First-principles data

AlF₂/Pt(111) adsorption system
functional: optB88-vdW//rev-vdW-DF2
remark: the same calculation in rev-vdW-DF2 missed its lab check
formation energy (against Al(s), HF(g) and H2(g)): -4.64 eV

H₃PO₄-assisted hydrolysis of the Si–N bond in the silicon nitride cluster model Si(NHSiH₃)(NH₂)₂-NHSiH₃ in aqueous solution, plus 3 explicit H2O, etchant conc. 1 M, proceeding associatively
functional: LC-ωPBE-D3(BJ)/SMD//B3LYP-D4
remark: this method missed its lab check; probably overstates the barrier, as another protonated group would leave first; ωB97M-V's Si-N barriers are far below those from measured etch rates
Gibbs energy barrier at 25 °C (largest rise from the reactants or any minimum reached first): 36.9 kJ/mol
log10 of the Eyring rate per bond in s⁻¹ (25 °C, 1 mol/L of etchant): 6.3

4H-SiC (P6₃mc), carbon monovacancy paired with a magnesium-for-silicon substitution, 4H polytype, charge +1, spin 1/2, on the hexagonal site of Si and the quasi-cubic site of C, about C1 symmetry, nucleus: C with 3 Si at 1.82 to 1.84 Å and 1 Mg at 2.09 Å, 3.39 Å from the atom with the most spin
functional: HSE06
principal ¹³C hyperfine value (smallest in size): 4.41 MHz
principal ¹³C hyperfine value (middle in size): 4.70 MHz
principal ¹³C hyperfine value (largest in size): 23.7 MHz
core-polarization part of the isotropic ¹³C hyperfine coupling: -6.98 MHz

elementary step cyclo[CH(O)CHCHCHCHCHCHCH]* → cyclo[C(O)CHCHCHCHCHCHCH]* + H* on the Cu(111) surface
functional: harmonic transition-state theory on r²SCAN+rVV10//rev-vdW-DF2
remark: the same calculation in rev-vdW-DF2 missed its lab check on barriers
log10 of the forward rate constant in s⁻¹ (200 °C): 7.0
log10 of the forward rate constant in s⁻¹ (300 °C): 8.2
log10 of the forward rate constant in s⁻¹ (400 °C): 9.0
log10 of the backward rate constant in s⁻¹ (300 °C, per site at unit coverages): 0.9

gas-phase dissociative ionization e⁻ + TiF4(NHMe2) → TiF3(NHMe2) + F⁺ + 2 e⁻
functional: PBE0-D3(BJ)//ωB97X-D3(BJ)
remark: not checked against measurements
thermochemical threshold energy at 0 K: 22.75 eV

polar orthorhombic (Pca21) HfO2 with Ca on 3.12% of the cation sites and compensating vacancies on 1.56% of the O sites, clamped to the polar phase's (001) plane at +3% biaxial strain, in its own lowest orientation, one quasi-random Hf31CaO63 cell
functional: r2SCAN
remark: not checked against measurements
shortest edge of the pseudocubic cell: 4.962 Å
middle edge of the pseudocubic cell: 5.185 Å
longest edge of the pseudocubic cell: 5.409 Å

the gas-phase dissociation SiCl2(OH)⁻ → SiCl2⁻ + OH
functional: ωB97M-V//ωB97X-D3(BJ)
remark: not checked against measurements
dissociation energy at 0 K: 5.00 eV

isolated Mo⁰–Ru⁰ atom pair, lowest-energy state found, separate α and β spatial orbitals
functional: scalar-relativistic r²SCAN
remark: spin-contaminated, so the true ground state's may differ
net number of unpaired spins (2 Å apart): 2

amorphous In-Ga-Zn oxide (In:Ga:Zn = 4:1:1), In atom (neighbours O at 2.08, 2.19, 2.20, 2.21 and 2.25 Å; nearest metal Zn at 3.01 Å; 5.06 Å from the defect) at an O vacancy (charge +1; the missing O was bonded to 2 In and 1 Ga; nearest metals In at 1.9 Å, In at 2.0 Å, Ga at 2.8 Å, In at 3.2 Å and In at 4.0 Å)
functional: r2SCAN
remark: not checked against measurements; a learned potential made the glass; it may ionize in a larger cell; this method's Ga and In couplings were 30 to 70% too small in two measured radicals; the isotropic part lacks core polarization; this form is never the stable one in HSE06
isotropic ¹¹⁵In hyperfine coupling: 94.0 MHz
principal ¹¹⁵In hyperfine value (smallest in size): 92.9 MHz
principal ¹¹⁵In hyperfine value (middle in size): 93.1 MHz
principal ¹¹⁵In hyperfine value (largest in size): 96.0 MHz

CF adsorbed on bare Co(0001), coverage 1.19 per nm², intact
functional: vdW-DF2
shortest bond from adsorbate C to surface Co: 1.90 Å

bare TiN(100) substrate compared with an amorphous Si₃N₄ substrate exposing 4.3 NH₂ and 4.3 NH sites per nm², initial uptake of bis(cyclopentadienyl)ruthenium after the inhibitor butanal (100 Pa; a full layer wherever it stays), p_precursor = 10 Pa
functional: transition-state theory on optB88-vdW//r²SCAN+rVV10 (no better than guessing on published processes)
remark: r2SCAN+rVV10 missed its lab check on sticking probabilities; first steps on ideal surfaces, not a film's selectivity; one patch of a glass that a learned potential made; the limits are for a further step that takes 1 s or no time; the slab has a lower form; this approach missed its lab check on selectivity; uptake on TiN(100) is rough
lower limit of log10 of the uptake rate on TiN(100) over that on Si3N4 (150 °C): -26.4
lower limit of log10 of the uptake rate on TiN(100) over that on Si3N4 (250 °C): -23.6
lower limit of log10 of the uptake rate on TiN(100) over that on Si3N4 (350 °C): -21.6
upper limit of log10 of the uptake rate on TiN(100) over that on Si3N4 (150 °C): -14.6
upper limit of log10 of the uptake rate on TiN(100) over that on Si3N4 (250 °C): -11.6
upper limit of log10 of the uptake rate on TiN(100) over that on Si3N4 (350 °C): -9.6

the gas-phase reaction Sn(dmap)2 → Sn(dmap) + dmap, dmap: 1-dimethylamino-2-propoxo
functional: CCSD(T)//PBE0-D3(BJ)
remark: not checked against measurements
bond dissociation enthalpy at 298 K: 410.8 kJ/mol